| formula | system | method | remark | result |
|---|---|---|---|---|
| free-standing (001) slab of polar orthorhombic (Pca21) ZrO₂ with 5 cation layers | polar axis [001], no adsorbates, faces labeled by the initial (as-cut) polarization direction | PBEsol on r²SCAN+rVV10 geometries | not checked against measurements; the film left that phase as it relaxed, and what it became depends on the search | surface excess energy per unit area relative to the parent crystal, averaged over both sides 1.489 J m-2; energy with respect to the bulk monoclinic (P21/c) phase 548.5 meV per cation; ΔE_vac (P+ surface minus P− surface) -0.03 eV |
| a free-standing (001) film of 4 cation layers cut from tetragonal (P42/nmc) Hf0.5Zr0.5O2 | indexed on a 3.6 × 3.6 × 5.2 Å cell, Hf and Zr in alternate planes, with 2 × (O replaced by 2 F) on each face per 26 Å² cell | HSE06 on r²SCAN+rVV10 geometries | not checked against measurements; the film left that phase as it relaxed, and what it became depends on the search | area-normalized excess energy ΔE/2A (average of both faces, relative to the crystal and free HF and H₂O at 0 K) -1.383 J m-2; total energy referenced to the monoclinic (P21/c) bulk crystal and isolated HF and H₂O at T = 0 K -428.8 meV per cation |